| crystal | space group | system | method | remark | substitution energy E_sub [eV] |
|---|---|---|---|---|---|
| BTO | P21/m, #11 | cesium-for-barium substitution (Cs(Ba)), 1 in 6 | BEEF-vdW | doubtful: it includes the strain energy of another functional's geometry | 4.7 |
| Cu2MgCa2 | P-3m1, #164 | cadmium-for-magnesium substitution (Cd(Mg)), 1 in 6 | GAM | doubtful: it relaxed to a cell whose proportions differ from the given one's by over 8% | 0.0 |
| Bi2In3AgAu4 | P3m1, #156 | tin-for-bismuth substitution (Sn(Bi)) (11-fold site), 1 in 6 | r²SCAN | - | -0.2 |
| rhombohedral TaBiBa2O6 | - | gallium-for-tantalum substitution (Ga(Ta)), 1 in 4 | GGA-PBEsol | - | 6.4 |
| ZnPdLaGe2 | I-4m2, #119 | gallium-for-zinc substitution (Ga(Zn)), 1 in 5 | HSE | - | 0.2 |
| GaScY6N8 | R-3m, #166 | sulfur-for-nitrogen substitution (S(N)) (site 2 of 4), 1 in 24 | LDA | doubtful: it includes the strain energy of another functional's geometry | 0.3 |
| Ga5As3Se3 | Pmm2, #25 | mercury-for-gallium substitution (Hg(Ga)) (next to 3 As and 1 Se), 1 in 30 | PBEsol+D3 | doubtful: it includes the strain energy of another functional's geometry | 1.3 |
| Cu3N | Pm-3m | Rh substituting for Cu, 1 in 24 | GGA-PBEsol | - | 1.1 |
| Tl2CoGeO6 | R3, #146 | silicon-for-thallium substitution (Si(Tl)) (site 2 of 2), 1 in 8 | HSE | doubtful: it includes the strain energy of another functional's geometry | -4.3 |
| InYSe2 | R-3m, #166 | barium-for-yttrium substitution (Ba(Y)), 1 in 7 | r²SCAN | - | 1.2 |
| L12 InPt3 | - | vanadium-for-indium substitution, 1 in 8 | GGA-PBEsol | - | -0.8 |
| InTlNa2S4 | P2/m, #10 | mercury-for-thallium substitution (Hg(Tl)), 1 in 4 | GGA-PBEsol | - | 1.0 |
| rock salt magnesium selenide | - | tin-for-selenium substitution (Sn(Se)), 1 in 27 | PET-OMat-S (machine-learned potential) | - | 4.5 |
| La8Ge5Te | I-4, #82 | tin-for-germanium substitution (Sn(Ge)) (site 1 of 2), 1 in 10 | MACE-MPA-0 (machine-learned potential) | - | 0.2 |
| In4PAs3 | Pm, #6 | sulfur-for-phosphorus substitution (S(P)), 1 in 4 | r2SCAN+rVV10 | doubtful: it includes the strain energy of another functional's geometry | -0.2 |
| V2MoFe | P4/mmm | Co substituting for Fe, 1 in 8 | GGA-PBEsol | - | 0.2 |